DFT results

At the HSE06 level, Zn on Si's site in 4H-SiC (space group P63mc) (4H polytype, charge +1, spin 3/2, on the hexagonal site of Si, about C3v symmetry, nucleus: Zn with 4 C at 2.06 to 2.08 Å, part of the defect, 2.06 Å from the atom with the most spin) shows a C_Q(⁶⁷Zn) of 2.08 MHz, a quadrupole asymmetry parameter of 0.00, an integrated spin magnetization in the atom's Voronoi volume of 0.228 electrons, a s contribution to the site's PAW-sphere spin magnetisation of -0.028 electrons, a PAW-sphere p spin population of the atom of 0.178 electrons and an integrated d spin density inside the atomic PAW sphere of 0.075 electrons.